Calculated properties

With PBEsol+SOC, we obtain for Ir₃Co [No. 139] a computed band-gap energy of 0.00 eV.